Calculated properties

We ran PBEsol+SOC on DyFe2O6 (space group #162) and found that its theoretical VBM–CBM gap is 0.00 eV. When Ga<sub>2</sub>AlP<sub>2</sub>As (space group I-4m2, No. 119) is calculated with PET-OMat-S (machine-learned potential) (remark: without LO-TO splitting), the highest phonon wavenumber at q = 0 (without LO–TO splitting) is 423 cm⁻¹. When Mn3SnGe2 (space group P6/mmm) is calculated with GGA-PBEsol, the wavenumber of the lowest-lying optical phonon at the Brillouin zone centre (negative if imaginary) is 96.46 cm⁻¹. We ran HSE06+D3(BJ) on VWSe<sub>3</sub>Te (space group P3m1, No. 156) and found that its wavenumber of the lowest-lying optical phonon at the Brillouin zone centre (negative if imaginary) is 32.42 cm⁻¹. We ran HSE on MgBeZn2Te4 (space group R3m) and found that its lattice parameter along the a axis is 4.300 Å, its c-axis lattice parameter is 42.62 Å, its density ρ is 4.924 g/cc, its mean distance to the closest neighbouring atom is 2.595 Å, its distance from tellurium to the closest atom in its first coordination shell is 2.431 Å and its longest center-to-vertex distance in the Te coordination polyhedron is 2.805 Å. When LiLu<sub>2</sub>NbO<sub>6</sub> (space group R3, No. 146) (fixed LiLa<sub>2</sub>NbO<sub>6</sub> cell) is calculated with r²SCAN, the ε<sub>s</sub> is 24.7. When ScPdNi<sub>4</sub> (space group F-43m, No. 216) is calculated with r²SCAN, the average DOS within approximately ±0.2 eV of the Fermi level is 1.064 states/eV per atom. When AgZrZnSn (space group Pmmm, No. 47) (fixed MgZrZnSn cell) is calculated with LDA, the theoretical VBM–CBM gap is 0.00 eV. When ScCuSnS<sub>3</sub> (space group Ama2, No. 40) is calculated with GGA-PBEsol, the density ρ is 4.761 g/cc, the mean distance to the closest neighbouring atom is 2.407 Å, the lattice parameter along the a axis is 9.560 Å, the unit-cell parameter b is 12.61 Å, the c-axis lattice parameter is 3.743 Å and the ⟨d<sub>NN</sub>⟩ (Sc site, 6-fold coordination) is 2.590 Å. We ran HISS on CsKLi2Te2 (space group P4mm) and found that its theoretical VBM–CBM gap is 3.21 eV. We ran HSE on Mo<sub>3</sub>TaSe<sub>6</sub>Te<sub>2</sub> (space group P2/m, No. 10) (remark: doubtful: it includes the strain energy of another functional's geometry) and found that its formation energy per atom is -0.43 eV atom⁻¹. We ran HSE on TaNb<sub>2</sub>V<sub>2</sub>Mo (space group Cmmm, No. 65) (remark: without LO-TO splitting) and found that its highest phonon wavenumber at q = 0 (without LO–TO splitting) is 252 cm⁻¹. We ran r²SCAN on RuGe (space group R-3m, No. 166) and found that its density ρ is 9.005 g/cc, its mean distance to the closest neighbouring atom is 2.511 Å, its lattice parameter along the a axis is 4.142 Å, its c-axis lattice parameter is 12.94 Å and its ⟨d<sub>NN</sub>⟩ (Ru site, 7-fold coordination) is 2.553 Å. When InAl2GaAs2Sb2 (space group Pm) (+1.5% biaxial strain in the (010) plane) is calculated with PET-OMAD-S (machine-learned potential) (remark: without LO-TO splitting), the highest phonon wavenumber at q = 0 (without LO–TO splitting) is 330 cm⁻¹. We ran r²SCAN on LiCu<sub>3</sub>TiTe<sub>4</sub> (space group P-43m, No. 215) and found that its wavenumber of the lowest-lying optical phonon at the Brillouin zone centre (negative if imaginary) is 59.90 cm⁻¹, its one-third of the trace of the high-frequency dielectric tensor is 8.429, its n<sub>avg</sub> (long-wavelength limit, mean over directions) is 2.903 and its refractive index difference n<sub>e</sub> − n<sub>o</sub> is 0.000. When Ba2Br5 (space group Ibam) (-0.75% biaxial strain in the (001) plane) is calculated with r²SCAN, the wavenumber of the lowest-lying optical phonon at the Brillouin zone centre (negative if imaginary) is 40.96 cm⁻¹. We ran CHGNet 0.3.0 (machine-learned potential) on ordered Mg<sub>0.2</sub>Hg<sub>0.8</sub>S<sub>0.8</sub>Se<sub>0.2</sub> (space group R3m, No. 160) (-0.8% (0001) biaxial strain) and found that its wavenumber of the lowest-lying optical phonon at the Brillouin zone centre (negative if imaginary) is 16.05 cm⁻¹. We ran LDA on Al<sub>3</sub>N<sub>2</sub>As (space group P6<sub>3</sub>mc, No. 186) and found that its average DOS within approximately ±0.4 eV of the Fermi level is 0.190 states/eV per atom. We ran GGA-PBEsol on BaLa<sub>2</sub>S<sub>4</sub> (space group Fd-3m, No. 227) and found that its formation energy per atom is -2.13 eV atom⁻¹. When ordered Sn<sub>0.5</sub>Si<sub>0.5</sub>As (space group I-42d, No. 122) is calculated with r²SCAN, the density ρ is 5.061 g/cc, the mean distance to the closest neighbouring atom is 2.503 Å, the lattice parameter along the a axis is 6.796 Å, the c-axis lattice parameter is 8.428 Å and the ⟨d<sub>NN</sub>⟩ (Sn site, 4-fold coordination) is 2.930 Å. When Mg<sub>3</sub>Se<sub>2</sub>Te (space group I-4m2, No. 119) is calculated with vdW-DF-C09, the atomic volume is 29.0 Å³/atom. We ran r2SCAN+D3(BJ)-ATM on Ba2LaRuO6 (space group #2) (remark: not the ground state) and found that its net spin moment is 0.30 μ_B/atom. We ran HSEsol on Ta<sub>2</sub>CuAgAl<sub>2</sub> (space group C2/m, No. 12) and found that its theoretical VBM–CBM gap is 0.00 eV. We ran r2SCAN+rVV10 on BeZn<sub>4</sub>S<sub>5</sub> (space group I-4m2, No. 119) and found that its theoretical minimum direct energy gap is 3.100 eV.